Formula & Symmetry & Method & Result & expt. \\
\hline
Cu$_{2}$CdSnTeS$_{3}$ & #8 & DFT-HSE06 & calculated least direct gap 0.84 eV & - \\
GaSiO$_{3}$ & #4 & DFT-HSE06 & calculated least direct gap 1.37 eV; calculated band gap with spin-orbit coupling 1.37 eV & - \\
Gd5Y3O12 & I212121 & DFT-HSE06 & calculated least direct gap 5.33 eV & - \\
Zn2GeS4 & I-42m & DFT-HSE06 & calculated least direct gap 3.61 eV & - \\
MgPt$_{3}$O$_{6}$ & #65 & DFT-HSE06 & calculated least direct gap 1.41 eV; density 10.60 g/cm³; energy above competing phases -50 meV/atom & - \\
barium tetragermanate & #150 & DFT-HSE06 & calculated least direct gap 5.22 eV; density 5.08 g/cm³; energy above competing phases -44 meV/atom & BaGe4O9 (hexagonal): density 5.09 g/cm³ \\
LuInO3 & Ibca & r²SCANh & calculated least direct gap 3.48 eV; calculated band gap with spin-orbit coupling 3.40 eV; density 8.33 g/cm³; energy above competing phases 28 meV/atom & LuInO3 (P63cm): density 8.3 g/cm³ \\
TiGe2O6 & C2/c & DFT-HSE06 & calculated least direct gap 5.20 eV; calculated band gap with spin-orbit coupling 5.13 eV & - \\